{"formula": "triclinic Zn20Ge2Si18AsN39", "sg": "P1", "case": "V_Zn^{×}, Zn-rich regime", "xc": "r2SCAN", "formation enthalpy [eV]": -1.05}
{"formula": "hexagonal Mo3ZrN6", "sg": "P6_3/mcm", "case": "V_N^{×}, N-rich regime", "xc": "r2SCAN", "formation enthalpy [eV]": 0.21}
{"formula": "trigonal AgYCa2AsBr5", "sg": "P-3m1", "case": "V_Br^{×}, Br-rich regime", "xc": "r2SCAN+rVV10", "formation enthalpy [eV]": 4.13}
{"formula": "cubic AgCu3Lu4", "sg": "Im-3m", "case": "V_Cu^{×}, Cu-rich regime", "xc": "r2SCAN", "formation enthalpy [eV]": 1.29}
{"formula": "orthorhombic AgNa2Sb", "sg": "Cmcm", "case": "V_Ag^{×}, Ag-rich regime", "xc": "r2SCAN+rVV10", "formation enthalpy [eV]": 1.09}
{"formula": "monoclinic MoLu2O6", "sg": "C2/c", "case": "V_O^{×}, O-rich regime", "xc": "r2SCAN", "formation enthalpy [eV]": 4.37}
{"formula": "Mg3W2TeO12", "sg": "P2/c", "case": "neutral O vacancy, O-rich", "xc": "HSE06", "formation enthalpy [eV]": 2.28}
{"formula": "Sr2GaNbO6", "sg": "I4/m", "case": "neutral O vacancy, O-rich", "xc": "r2SCAN", "formation enthalpy [eV]": 5.87}
{"formula": "monoclinic Zn2Sr3As2S2", "sg": "C2/c", "case": "V_S^{×}, S-rich regime", "xc": "r2SCAN+rVV10", "formation enthalpy [eV]": 4.21}
{"formula": "orthorhombic TaHf3N2", "sg": "Cmcm", "case": "V_N^{×}, N-rich regime", "xc": "r2SCAN", "formation enthalpy [eV]": 3.33}
{"formula": "Mn5FeCr6N12", "sg": "P4/mmm", "case": "neutral N vacancy, N-rich", "xc": "r2SCAN", "formation enthalpy [eV]": 0.34}
{"formula": "Pb3O4", "sg": "P42/mbc", "case": "neutral Pb vacancy, Pb-rich", "xc": "r2SCAN", "formation enthalpy [eV]": 5.34}
{"formula": "Zr2O(AsO4)2", "sg": "Cmce", "case": "neutral O vacancy, O-rich", "xc": "r2SCAN", "formation enthalpy [eV]": 2.28}
{"formula": "orthorhombic Os4Nd3SrSi12", "sg": "Imm2", "case": "V_Nd^{×}, Nd-rich regime", "xc": "r2SCAN", "formation enthalpy [eV]": 5.16}
{"formula": "tetragonal ZnCa2N2", "sg": "I4/mmm", "case": "V_N^{×}, N-rich regime", "xc": "r2SCAN+rVV10", "formation enthalpy [eV]": 2.07}
{"formula": "Pb3BiRhIr3O14", "sg": "R-3m", "case": "neutral O vacancy, O-rich", "xc": "r2SCAN", "formation enthalpy [eV]": 0.37}